HISS gives Ga on Ti's site in rutile TiO2 (P42/mnm) (net spin 1 μB at charge 0 and 0 μB at charge -1) (remark: depends on the cell's size; such barriers missed their lab check, and real ones can be far lower) a ΔE<sub>b</sub> for electron capture, q = 0 (classical, from potential energy curves along the configuration coordinate) of 0.66 eV.